Simulation summary

ScSnS3 [No. 148] by DFT (r2SCAN) -> ρ 3.48 g/cm^3, energy above the convex hull of competing phases 70 meV per atom, E_coh 4.50 eV atom⁻¹
CsHg2AlTe4 [No. 152] by hybrid DFT (HSE06) -> theoretical energy gap 1.88 eV
Na3NdAs [No. 129] by DFT (r2SCAN) -> enthalpy of formation -0.63 eV atom⁻¹
AgMgF5(010) [No. 15] by DFT (r2SCAN) -> surface energy per unit area 0.38 J m-2
Zn4TeS3 [I-42m] by r2SCAN+rVV10 -> enthalpy of formation -0.82 eV atom⁻¹
Ti3Sn7O20 [No. 65] by Boltzmann equation in r2SCAN -> coherence fraction κC/(κP + κC) at 300 K from r2SCAN BTE calculations 5.00 %, r2SCAN Boltzmann-transport lattice thermal conductivity anisotropy (highest/lowest direction) at 300 K 1.28, smallest eigenvalue of the κL tensor at 300 K (r2SCAN-BTE) 14.59 W/m·K, mean fractional phonon linewidth at T = 300 K from r²SCAN Boltzmann transport calculations 1.50 %, orientationally averaged κ_lat at 300 K from r2SCAN 16.2 W/m·K
La3YCr4O16 [No. 1] by r2SCAN+U (remark: the magnetic order is undecided) -> largest site-resolved magnetic moment 0.76 μ_B, μ0M 0.00 T, FM stabilisation energy against the most favourable competing order -1 meV per magnetic atom
Th2CF2 [No. 164] by DFT (r2SCAN) -> mean atomic volume 17.1 Å3/atom
Na2S3 [No. 8] by r2SCAN+rVV10 -> enthalpy of formation -0.81 eV atom⁻¹; vs expt.: Na2S3 (phase not stated): formation enthalpy -103.4 kcal/mol (298 K)
Ti7MnFe16Si8(100) [No. 225] by DFT (r2SCAN) -> surface energy per unit area 2.61 J m-2
Pb3As4O9(12-32) [No. 160] by DFT (r2SCAN) -> surface energy per unit area 0.41 J m-2
Mg6Au3Sn [P4/mmm], (001) surface by DFT-PBEsol -> surface energy per unit area 0.68 J m-2
AlS [No. 58] by DFT (r2SCAN) -> TD-DFT reflectivity R at λ = 58.4 nm 5 %, TD-DFT reflectivity R at λ = 30.4 nm 0.16 %, inverse absorption coefficient α⁻¹ at 58.4 nm from time-dependent density functional theory 28.7 nm, inverse absorption coefficient α⁻¹ at 30.4 nm from time-dependent density functional theory 474.5 nm
Ba2ZnTaO6 [No. 225] by r2SCAN+rVV10 -> transport spin polarization (negative if minority spins dominate) -98 %, rms electron velocity at the Fermi level 2.40 10⁵ m/s, lowest Drude plasma frequency in any crystal direction 2.35 eV, ρλ figure of merit 25.6 10⁻¹⁶ Ω m², (ρλ)_min (best transport axis) 25.6 10⁻¹⁶ Ω m², resistivity scaling figure of merit ρ0 × λ (worst axis) 25.6 10⁻¹⁶ Ω m²
AgGaAlP5 [I-4], (110) surface by DFT (r2SCAN) -> surface energy per unit area 0.99 J m-2
TiNbC2 [R-3m], spin-orbit: if heavy by DFT (r2SCAN) -> r2SCAN resistivity of a square wire of width 8 nm at 300 K, including any spin-orbit correction 32.7 uOhm cm
Lu2Ge3O9 [No. 198] by r2SCANh -> ion-clamped dielectric constant 2.86, minimum optical phonon frequency at q = 0 60 1/cm, highest zone-centre vibrational frequency including the LO shift 893 1/cm
Zn2AsI [No. 122] by HSE06+D3 -> mean atomic volume 26.3 Å3/atom
NiSi3P4 [No. 31] by DFT (r2SCAN) -> ρ 3.20 g/cm^3, energy above the convex hull of competing phases -11 meV per atom, E_coh 4.32 eV atom⁻¹
Co2AlGe2 [No. 156] by DFT (LDA) -> enthalpy of formation -0.43 eV atom⁻¹
Ni2O3 [No. 12], temperature: 300 by Boltzmann equation in r2SCAN+U (remark: without scattering by spins) -> directionally averaged κL at 300 K (BTE, r2SCAN+U) 24.67 W/m·K, smallest principal value of the r2SCAN+U lattice thermal conductivity tensor at 300 K 8.18 W/m·K, κL,max/κL,min (r2SCAN+U, 300 K) 5.3
NiPd2Ga2Al [No. 19], nonmagnetic calculation by DFT (r2SCAN) -> mean atomic volume 13.8 Å3/atom
Ca2SnGeTe4 [Imma] by r2SCAN+rVV10 -> modulus of elasticity in shear 28 GPa, Young's modulus E 70 GPa
K4NbO4 [No. 114], wavelength: 633, thickness: 10 by DFT (r2SCAN) -> red–green coordinate a* 20, b* value 7, C* value in CIELAB colour space 21, solar absorptance of a flat surface 82 %, daylight transmittance at a film thickness of 10 nm 93 %, width of the spectral range with hyperbolic behavior 0.05 eV
TiNbRe2 [No. 225] by DFT (r2SCAN) -> net magnetic moment μ 0.00 Bohr magnetons per atom
B3ON2F [No. 62] by the Bethe-Salpeter equation (on r2SCAN's bands) -> BSE binding energy of the lowest singlet exciton 1.360 eV, singlet–triplet energy gap ΔEST 164.6 meV, f_osc (first bright exciton, optimal polarization) 20.7 per nm³, total oscillator strength density of the lowest-lying bright exciton 6.91 per nm³, energy spacing from the lowest singlet exciton (S1) to the first nondark one 65 meV, E(first bright exciton) − E(S1) 65 meV
CoSc(BO3)2 [No. 148] by DFT (r2SCAN) -> mean atomic volume 8.9 Å3/atom
MgBe2Se3 [Cc] by DD-RSH-CAM with spin-orbit coupling -> theoretical energy gap 3.98 eV
BeZnSnGeP4 [No. 82], temperature: 300 by DFT (r2SCAN) -> phonon thermal conductivity along the c axis at 300 K from r2SCAN Boltzmann transport calculations 28.20 W/m·K, increase in κL from natural abundance to isotopically pure at 300 K in r2SCAN 9.6 %
1T-PtS2, carriers: holes by PBEsol, with HSE06's band energies -> c-axis hole mobility (tetragonal, trigonal or hexagonal crystal) 37 cm²/(V s), weighted hole mobility μ(m*_DOS/me)^(3/2) 230 cm²/(V s), hole transport lifetime τtr 20 fs, absolute value of the Seebeck coefficient S at p = 10¹⁸ cm⁻³ (p-type, same model) 570 μV K⁻¹, HSE06 valence-band density-of-states mass 3.21 m_0
Hf2O [Pnnm], (111) surface by DFT (r2SCAN) -> electron work function 3.77 eV
MnFe2 [No. 227], j: 0.6, double counting: fixed, bands: r2scan, kelvin: 600 by r2SCAN+DMFT at 600 K with J = 0.6 eV and a fixed double counting, paramagnetic, with an assumed rate for phonons -> DMFT-calculated dc resistivity in the PM phase at 600 K 78 uOhm cm, DMFT thermopower in the paramagnetic state at 600 K -11 μV K⁻¹